- InPd6Zr (P4/mmm): DFT (r2SCAN) formation energy from the elements -0.70 eV per atom
- Y6AlSi2 (Immm): DFT (r2SCAN) bulk modulus 62 GPa
- PtYSr2O6 (Fm-3m): DFT (r2SCAN) O NQR frequency ν_NQR (highest line) 1.61 MHz
- Pt2Ba6PI3 (C2/m): r2SCAN+rVV10 Ba 5d partial density of states at the Fermi level per eV per Ba atom 0.90, Pt 5d partial density of states at the Fermi level per eV per Pt atom 0.033, P 3p partial density of states at the Fermi level per eV per P atom 0.30, I 5p partial density of states at the Fermi level per eV per I atom 0.057